Calculated properties

formula  space group  theory  formation enthalpy [eV atom⁻¹]
Ga2AlAs3  I-4m2  r2SCAN+rVV10  -0.49
La2Cu3O6  Cmmm  PBEsol  -1.84